Simulation summary

According to DFT (r2SCAN), a defect pair of titanium at the indium position and an indium vacancy defect (TiIn–VIn) in cubic In2O3 (on the In site with 6 O neighbours at a mean 2.18 Å and the In site with 6 O neighbours at a mean 2.19 Å, net spin 1 μB at charge -1 and 0 μB at charge -2, in a metastable form at charge -1) (remark: one charge is never the lowest (negative U); the host also self-traps holes; such energies were too low in their lab check) has a vertical emission energy if radiative (hole capture at charge -2) of 0.41 eV and a vertical photoionization energy (hole release from charge -1) of 1.63 eV.
According to DFT (r2SCAN), a vacancy of Ti in anatase TiO2 (space group I41/amd) (net spin 2 μB at charge 0 and 1 μB at charge -1, in a metastable form at charge 0) (remark: one charge is never the lowest (negative U); such energies were too low in their lab check) has a vertical emission energy if radiative (electron capture at charge 0) of 0.28 eV.